Li2NbOsO6 (R-3), V substituting for Os, 1 in 4
functional: DFT (PBEsol)
remark: not the ground state
near-Fermi-level density of states (DOS, window half-width ≈ 0.4 eV): 0.348 states/eV per atom
near-E_F spin polarization: 7.27 %
net μ_spin per cell: 3.588 Bohr magnetons
largest atomic spin magnetic moment: 0.508 Bohr magnetons

CaS₂O₆ (#146), nanosheet, 2 layers thick
functional: HISS
valence band maximum below the vacuum level: 9.89 eV